Computed values

We ran HSE06 on Pb$_5$ZnS$_6$ [P-3m1] and found that its density is 7.251 g/cm³, its mean distance to the nearest neighbour is 2.891 Å, its lattice constant a is 4.106 Å, its lattice constant c is 20.29 Å and its mean distance from the Zn site to its 6 nearest neighbours is 2.694 Å. We ran r²SCAN on InGa$_2$Al$_2$P$_5$ [Imm2] and found that its density is 3.611 g/cm³, its mean distance to the nearest neighbour is 2.379 Å, its lattice constant a is 3.919 Å, its lattice constant b is 19.64 Å, its lattice constant c is 5.535 Å and its mean distance from the P site to its 4 nearest neighbours is 2.403 Å. When Cs$_2$K$_2$ZnBiP [R3m] is calculated with HSE06, the density is 3.438 g/cm³, the mean distance to the nearest neighbour is 3.038 Å, the lattice constant a is 6.273 Å, the lattice constant c is 27.61 Å, the mean distance from P to its nearest neighbour is 2.209 Å and the mean distance from Bi to its nearest neighbour is 2.584 Å. When MoW$_2$H$_3$ [Cmcm] is calculated with r²SCAN, the density is 14.76 g/cm³, the mean distance to the nearest neighbour is 2.058 Å, the lattice constant a is 8.756 Å, the lattice constant b is 5.057 Å, the lattice constant c is 4.744 Å and the mean distance from W to its 6 nearest neighbours is 2.062 Å. We ran PBEsol on V$_4$RhAu$_3$ [I4/mmm] and found that its density is 12.97 g/cm³, its mean distance to the nearest neighbour is 2.693 Å, its lattice constant a is 5.387 Å, its lattice constant c is 7.921 Å and its mean distance from the V site to its 12 nearest neighbours is 2.729 Å. We ran r²SCAN on SrTa$_2$S$_5$O [Cm] and found that its density is 5.161 g/cm³, its mean distance to the nearest neighbour is 2.284 Å, its lattice constant a is 6.269 Å, its lattice constant b is 10.26 Å, its lattice constant c is 6.286 Å and its β of the conventional cell is 94.93 °. When BiSbTe5 [Cm] is calculated with rVV10, the density is 6.163 g/cm³, the mean distance to the nearest neighbour is 3.018 Å, the lattice constant a is 15.03 Å, the lattice constant b is 4.321 Å, the lattice constant c is 9.063 Å and the β of the conventional cell is 117.5 °. When CaCuSi$_3$ [I4mm] is calculated with r²SCAN, the density is 3.704 g/cm³, the mean distance to the nearest neighbour is 2.519 Å, the lattice constant a is 4.172 Å, the lattice constant c is 9.678 Å and the mean distance from the Cu site to its 5 nearest neighbours is 2.379 Å. We ran r²SCAN on Ba$_3$GeO$_5$ [P-43m] and found that its density is 5.426 g/cm³, its mean distance to the nearest neighbour is 2.188 Å, its lattice constant a is 5.570 Å and its mean distance from the Ba site to its 6 nearest neighbours is 2.727 Å. In experiments on Ba3GeO5 (tetragonal), the density is 5.79 g/cm³. We ran r²SCAN on Ga$_2$SeS$_2$ [Imm2] and found that its density is 4.092 g/cm³ and its mean distance to the nearest neighbour is 2.326 Å. When Cd5S3Te2 [C2] is calculated with r²SCAN, the density is 5.241 g/cm³, the mean distance to the nearest neighbour is 2.608 Å, the lattice constant a is 13.71 Å, the lattice constant b is 6.146 Å, the lattice constant c is 9.702 Å and the β of the conventional cell is 134.9 °. We ran r²SCAN on GaIn$_4$N$_5$ [I-4m2] and found that its density is 6.775 g/cm³, its mean distance to the nearest neighbour is 2.107 Å, its lattice constant a is 3.454 Å, its lattice constant c is 24.62 Å and its mean distance from the Ga site to its 4 nearest neighbours is 1.998 Å. We ran r²SCAN on HgPbO3 [R3c] and found that its density is 10.75 g/cm³, its mean distance to the nearest neighbour is 2.179 Å, its lattice constant a is 5.791 Å, its lattice constant c is 14.54 Å and its mean distance from Hg to its 6 nearest neighbours is 2.562 Å. When PdInBi [P63mc] is calculated with r²SCAN, the density is 9.742 g/cm³, the mean distance to the nearest neighbour is 2.766 Å, the lattice constant a is 4.504 Å, the lattice constant c is 8.350 Å and the mean distance from the Pd site to its 7 nearest neighbours is 2.826 Å. We ran r²SCAN on L12 NbIr$_3$ (+1.5% (001) biaxial strain) and found that its density is 18.42 g/cm³, its mean distance to the nearest neighbour is 2.762 Å, its shortest distance from Ir to its first shell of neighbours is 2.762 Å, its longest distance from Ir to its first shell of neighbours is 2.799 Å and its strain normal to the (001) plane is -1.176 %. Experimentally, unstrained NbIr3 (L12, Pm-3m) has a density of 18.8 g/cm³. When Ta$_{10}$CoIr [C2/m] is calculated with r²SCAN, the density is 16.77 g/cm³, the mean distance to the nearest neighbour is 2.765 Å, the lattice constant a is 9.088 Å, the lattice constant b is 9.073 Å, the lattice constant c is 5.444 Å and the β of the conventional cell is 114.6 °. We ran r²SCAN on TiW$_5$Al$_2$C$_4$ [P3m1] and found that its density is 11.94 g/cm³, its mean distance to the nearest neighbour is 2.228 Å, its lattice constant a is 3.023 Å, its lattice constant c is 18.80 Å and its mean distance from the W site to its first shell of neighbours is 2.152 Å. When BeAu2SnS4 [I-4] is calculated with r²SCAN, the density is 6.475 g/cm³, the mean distance to the nearest neighbour is 2.256 Å, the lattice constant a is 5.628 Å, the lattice constant c is 10.53 Å and the mean distance from the Au site to its 4 nearest neighbours is 2.513 Å. When PdCuNiSn2 [P3m1] is calculated with r²SCAN, the density is 8.976 g/cm³, the mean distance to the nearest neighbour is 2.582 Å, the lattice constant a is 4.301 Å, the lattice constant c is 5.383 Å and the mean distance from the Cu site to its 11 nearest neighbours is 2.873 Å. When TaGe [P3m1] is calculated with PBEsol, the density is 12.22 g/cm³, the lattice constant a is 3.251 Å and the mean distance from the Ta site to its 4 nearest neighbours is 2.682 Å. When SrCdSi [P6$_3$/mmc] is calculated with r²SCAN, the density is 4.758 g/cm³, the mean distance to the nearest neighbour is 2.898 Å, the lattice constant a is 4.552 Å, the lattice constant c is 8.875 Å and the mean distance from the Cd site to its 3 nearest neighbours is 2.628 Å. We ran r²SCAN on Y$_2$RuPtZn [Imm2] and found that its density is 8.893 g/cm³, its mean distance to the nearest neighbour is 2.710 Å, its lattice constant a is 4.128 Å, its lattice constant b is 8.312 Å, its lattice constant c is 5.871 Å and its mean distance from the Pt site to its 10 nearest neighbours is 2.900 Å. We ran PBEsol on In$_2$SeS [R3m] and found that its density is 5.927 g/cm³, its mean distance to the nearest neighbour is 2.788 Å, its lattice constant a is 3.902 Å, its lattice constant c is 21.72 Å and its mean distance from the In site to its 6 nearest neighbours is 2.899 Å. When LiRbKSb [F-43m] is calculated with PBEsol, the density is 2.942 g/cm³, the mean distance to the nearest neighbour is 3.594 Å, the lattice constant a is 8.300 Å and the mean distance from the Li site to its 8 nearest neighbours is 3.594 Å.